{"compound": "bare NiAl(110) surface", "system": "ordered monolayer of the phosphonic acid C18H39O3P (R-PO(OH)2 → RPO3* + H2, R = octadecyl)", "method": "rev-vdW-DF2", "remark": "this kind of calculation missed its lab check; at one density or more, the molecules pull a cation off the surface, and may etch it", "preferred areal density based on per-molecule energy (3.46 versus 4.33) [molecules/nm²]": 3.46}